First-principles data

BiNb2Ge2Sb (#99), biaxial ε_∥ = +1.6%, (100) plane by GGA-PBEsol => density of states within about 0.2 eV of the Fermi energy 0.303 states/eV per atom, E_strain 6.773 meV atom⁻¹, ⟨σ_∥⟩ (tension positive) 3.484 GPa